DFT results

crystal, space group, system, theory, result
CoGe, No. 221, -, PBEsol, cell volume per atom 12.0 A^3/atom
Cr2SbTe, No. 187, "(0001) biaxial strain, ε = -2.4%", AM05, magnetization M 1.45 μ_B/atom